Simulation summary

AsPd5V (space group P4/mmm), neutral As vacancy, 28 atoms per supercell, pure elements as reference by GGA-PBEsol → defect formation enthalpy ΔH_f 1.7 eV
AsSc2 (space group P4/nmm), (100) facet, 11.8 Å slab by HSE → theoretical E_g 0.0 eV
BrCl2LiMg (space group P2_1/m), (100) facet, 12.5 Å slab by r2SCAN+rVV10 → γ_surf 0.4 J m-2
MgO8Rh3Zn2 (space group R-3m), neutral Mg antisite on the Rh site, 28-atom supercell by DFT-LDA → DOS near E_F (about ±0.4 eV) 0.610 states/eV per atom
Ge11Si (space group C2), neutral Si vacancy, 48-atom supercell by HSE → theoretical highest occupied to lowest unoccupied eigenvalue gap 0.000 eV
CoMnRuSi (space group F-43m) by GGA-PBEsol → DOS near E_F (about ±0.4 eV) 0.568 states/eV per atom, degree of spin polarisation around E_F 87.74 %, highest spin magnetic moment among all atomic sites 2.887 μ_B
Cd3HgS4 (space group Amm2) by vdW-DF3-opt1 (remark: doubtful: it includes the strain energy of another functional's geometry) → formation energy -0.6 eV atom⁻¹
Al2CuLiSe4 (space group I-4), neutral Li vacancy, 64-atom supercell by r²SCAN → mean outward displacement of first-shell atoms from the defect site -0.123 Å, largest host-atom relaxation distance 0.123 Å
Sr6TaO8 (space group Fm-3m), Ca substituting for Sr, 1 in 12 by GGA-PBEsol → DOS near E_F (about ±0.4 eV) 0.303 states/eV per atom
AsCoNi (space group F-43m), (110) facet, 9.5 Å slab by HSE03 → DOS near E_F (about ±0.2 eV) 0.410 states/eV per atom
Fe4Ni5Pd (space group Pmmm), (110) facet, 8.2 Å slab by HSE03 → net magnetization 1.7 μ_B/atom
GePd3 (space group Pnma), (010) facet, 3.9 Å slab by r²SCAN → average nearest-neighbor distance ⟨d_NN⟩ 2.392 Å, slab thickness between the outermost nuclei 2.931 Å, shortest interatomic contact 2.356 Å
Li2PdSb (space group F-43m), neutral Li vacancy (next to 4 Li and 4 Pd), 32-atom supercell by r²SCAN → DOS near E_F (about ±0.4 eV) 0.330 states/eV per atom
C4Nb2TaV (space group R-3m), N substitutional on C (next to 3 Nb and 3 Ta), substituted fraction x = 1/16 by GGA-PBEsol → ΔE_sub -1.1 eV
CaPS3 (space group R-3) by HSE06+D3 → average volume per atom 24 A^3/atom
Nb2Ta3 (space group I4/mmm), neutral Nb vacancy, 25-atom supercell by PBEsol+DMFT → largest long-lived d-shell local moment in the paramagnetic state 0.159 μ_B, instantaneous d-shell moment (maximum over sites) 1.739 μ_B